First-principles data

trigonal TiWSeTe$_3$ (#156) by r2SCAN meta-GGA => density of electronic states g(E) within roughly 0.2 eV on either side of the Fermi level 0.220 states/eV per atom
tetragonal Rb$_2$ZnGeSe$_4$ (#121), (100) in-plane biaxial strain of -2% by DD-RSH-CAM => computed smallest valence-to-conduction band gap at the same k-point 3.722 eV
tetragonal Mg$_2$Hf$_2$Pd (#139) by HSE06 hybrid DFT (remark: doubtful: the k-mesh, or the interpolation on it, may be too coarse) => second-order elastic constant C$_{11}$ 75.76 GPa, second-order elastic constant C$_{12}$ 95.60 GPa
rhombohedral MgHfF$_6$ (#148) by PET-MAD-S 1.6 (machine-learned potential) => E$_f$ -4.01 eV/atom
tetragonal Ga$_4$SiGeTe$_2$ (#82) by HSE06 hybrid DFT => computed electronic band gap 1.31 eV
tetragonal Sr$_2$Cr$_3$As$_2$O$_2$ (#119), -3% equibiaxial strain in (001), other strain components zero by r2SCAN meta-GGA => magnetic moment per atom 0.36 μB per atom
orthorhombic NbMnAl$_2$ (#44) by r2SCAN meta-GGA => highest zone-center phonon frequency of the computed cell 405.0 cm^-1
Mg2Sc6O (Fm-3m) by PET-OMAD-S (machine-learned potential) => cell volume per atom 20.2 Å³/atom